DFT results

1. In3Sn (Cm), (010) surface, 5.5 Å film: DFT (PBE) work function Φ 4.06 eV